Computed values

## the reaction CH3OH* → CH2OH* + H* on Mo(110) precovered with 1.1 PhMe per nm², 1.75 nm² cell
RPBE//rev-vdW-DF2 results
remark: not checked against measurements
ΔE_rxn (species adsorbed separately): -0.06 eV

## reaction cyclo[C(CCHO)CCHCHCH]* → cyclo[C(CCH)CCHCHCH]* + O* on Rh(211) precovered with 15.0 O per nm², surface cell area 1.07 nm²
RPBE//rev-vdW-DF2 results
remark: not checked against measurements; the surface itself rearranges; the layer rearranges into a higher form than its reference, and a lower one may exist; the search may have missed a lower arrangement of the layer
ΔE_rxn (species adsorbed separately): 1.34 eV

## 5-fold site on the ScF3(100) surface, ligand transfer F* + TiCl4 → Cl* + TiFCl3, which hands Cl to a top Sc atom (originally bonded to 5 F; already with 1 Cl in place of as many F), 1.62 nm² surface cell
HSE06-D3(BJ)//r²SCAN+rVV10 results
remark: not checked against measurements; other bonds change too
overall reaction energy, separated reactants to separated products: -0.01 eV

## OH-terminated amorphous SiO2 (4.1 OH/nm²), reaction O-H* + O-NbCl4* → (O)2NbCl3* + HCl (later ligand exchange; following O-H* + NbCl5 → O-NbCl4* + HCl; the grafted Nb is bonded to one O and one OH of the surface), 1.45 nm² surface cell
RPBE//r²SCAN+rVV10 results
remark: not checked against measurements; one patch of a glass that a learned potential made
ΔE_rxn (separated products): 0.07 eV
best-site reaction energy, products separated: 0.08 eV
reaction energy to the adsorbed products, before desorption: 0.24 eV
product desorption energy: -0.17 eV

## surface reaction HfI4(ads) + H(ads) → HfI3(ads) + HI(ads) on Si-terminated HfSi(210) (lattice parameters b < c < a)
optB88-vdW//rev-vdW-DF2 results
remark: this method puts whole depositions too far uphill
ΔE_rxn (species adsorbed separately): 1.39 eV

## hydrogen-passivated Ge(100)-2×1 surface with one hydrogen atom on each dimer atom, etch step (*Ge)2(*GeH)Ge(OCH3) + HCl(g) → (*Ge)2GeCl(OCH3) + *GeH2 (HCl breaking the Ge-Ge dimer bond), 1.28 nm² surface cell
rev-vdW-DF2//r²SCAN+rVV10 results
remark: not checked against measurements
E_rxn (product minus isolated reactants): -0.61 eV

## the reaction Hf(NH3)F2* → Hf(NH3)F* + F* on Hf/N-terminated HfN(100)
rev-vdW-DF2 results
remark: this method puts whole depositions too far uphill
ΔE_rxn (species adsorbed separately): 0.96 eV

## dimer-reconstructed Si(100)-(2×1) surface with each dimer atom capped by one H, etch step I(g) → I (on its neighbour Si and a further Si), with the surface's Si-Si parted (the first reaction of I• near the Si-Si back bond of (*Si)2(*SiH)SiI), 1.18 nm² surface cell
HSE06-D3(BJ)//r²SCAN+rVV10 results
remark: not checked against measurements; without the halogen atom's spin-orbit coupling
energy change from the separated reactants to the product: -0.51 eV